DFT results

corundum (Al2O3), Cu_i–Ca_Al complex, charge +2, spin 1, about C1 symmetry, nucleus: O with 4 Al at 1.90 to 2.13 Å and 1 Cu at 1.92 Å, 1.92 Å from the atom with the most spin by PBEsol on HSE06 geometries => isotropic ¹⁷O hyperfine coupling a -16.0 MHz, axial ¹⁷O hyperfine coupling b (A∥ = a + 2b) -14.8 MHz, net spin on the atom (in its Voronoi cell) 0.167 electrons
ferroelectric orthorhombic HfO2, Ti_Hf–Si_Hf complex, charge -3, spin 3/2, about C1 symmetry, nucleus: O with 3 Hf at 2.07 to 2.18 Å, 4.56 Å from the atom with the most spin by DD-PBE0 on HSE06 geometries (remark: a state with opposed spins is lower; the ground state is unsure; the electron may be partly the host's own) => isotropic ¹⁷O hyperfine coupling a -7.77 MHz, axial ¹⁷O hyperfine coupling b (A∥ = a + 2b) -1.07 MHz, quadrupole coupling eQVzz/h of ¹⁷O 1.66 MHz, net spin on the atom (in its Voronoi cell) 0.033 electrons